formula  symmetry  system  method  G0W0-corrected r2SCAN minimum direct band gap [eV]  minimum direct gap minus fundamental gap from G0W0 on top of r2SCAN [eV]
As₂CaMgZn  P3m1  start: r²SCAN  G0W0 from r2SCAN  1.76  0.00
Be₂F₈LiNa₂Rb  P3̄m1  -  G0W0 from r2SCAN  12.44  0.05
Cs3NaBe2F8  P-3m1  -  G0W0 from r2SCAN  11.58  0.09
Sr3WO6  Fm-3m  -  G0W0 from r2SCAN  4.82  0.06